Calculated properties

[r²SCAN] O2Si [P41212, no. 92], α-cristobalite structure, shear system (001)[010], remaining stresses zero: strain perpendicular to the slip plane at a shear strain of 6.1% = 0.0 %, strain perpendicular to the slip plane at a shear strain of 6.6% = 0.3 %
[ωB97M-V with measured sublimation enthalpies and rev-vdW-DF2's formation energy of the solid] reaction Ru(acac)3(g) + 3 Al(C2H5)3(g) → RuAl(s) + 2 Al(C2H5)2(acac)(g) + 3/4 CHCCCH(g) + 5 C2H4(g) + 2 CO(g) + 21/4 H2(g), acac: acetylacetonate (remark: this method missed its lab check): reaction enthalpy at 298 K = 2.90 eV
[GGA-PBEsol] (0001)-oriented β-Si3N4 with 6.0 OH and 6.0 NH surface species per nm², band of the symmetric C-H stretch of CH3 bonded to Si (3 modes per cell) at the reacting site after the step O-H* + SiMe3(NMe2) → O-SiMe3* + HNMe2, cell covering 1.5 square nanometres (remark: the product may have lower forms): average length of the bonds undergoing the stretching vibration = 1.104 Å
[HSE] V_O near the interface of orthorhombic HfO2 with its (100) face on amorphous Al2O3, interface 2, 4.6 Å deep in orthorhombic HfO2, Hf coordination 3 (remark: one site in one model): total spin magnetic moment (q = -1) = 1 μB, smallest Hf-Hf interatomic distance across the vacant site (charge state -1) = 3.38 Å, largest atomic Hirshfeld spin population, on Hf, charge state -1 = 0.19 μB
[HSE] HfO2/SiO2 (IL)/Si(110), O atom (bonded to 1 H at 0.97 Å and 2 Hf at 2.15 to 2.26 Å; bonded to the added H; 4.7 Å into the amorphous HfO2 from the SiO2/HfO2 interface nearest the channel's lower face) at interstitial H (charge +1; 5.2 Å into the amorphous HfO2 from the SiO2/HfO2 interface nearest the channel's lower face) in a stack (remark: one small model of the interface; includes a wider rearrangement of the stack): q_IAO(O) in the ground state = -0.81 e
[r²SCAN] NbSi2 [P6222, no. 180], vacancy-mediated migration of Au, replacing niobium, with a niobium-site vacancy as its partner (remark: not checked against measurements): vacancy–solute binding energy, positive for attraction = 0.36 eV
[PBEsol ΔSCF on r2SCAN+rVV10 geometries] NH/TiN(111) (1 ML, bulk-continuation N sites), C atom (bonded to H and 2 C) of intact adsorbed hexafluoroacetylacetone (enol), coverage = 1.08/nm2 (remark: not checked against measurements; an idealized termination; a bond of the surface opens): core-level C 1s binding-energy shift (relative to C bonded to H and 2 C in gaseous Hhfac, after adding the adsorbate-free surface's work function) = -4.33 eV
[r²SCAN] non-centrosymmetric orthorhombic Pca21 HfO2 with Se on 6.25% of the anion positions, zero stress, Hf32O60Se4 supercell, single domain, axis 1 ∥ long axis, axis 3 ∥ P (fluorite reference) (remark: not checked against measurements): elastic stiffness C11 = 336 GPa, elastic stiffness C22 = 311 GPa, elastic stiffness C33 = 322 GPa, elastic stiffness C23 = 129 GPa, elastic stiffness C13 = 104 GPa, elastic stiffness C12 = 176 GPa